Calculated properties

Within DFT (r2SCAN), Sr6MgRu2O12 (space group C2/m) is found to have a magnitude of e²qQ/h at the Ru site of 16.5 MHz and a Ru NQR frequency ν_NQR (highest line) of 4.79 MHz.
Within DFT (r2SCAN), Hf2MoIr (space group P4/mmm) is found to have a magnitude of e²qQ/h at the Mo site of 3.48 MHz and a Mo NQR frequency ν_NQR (highest line) of 1.04 MHz.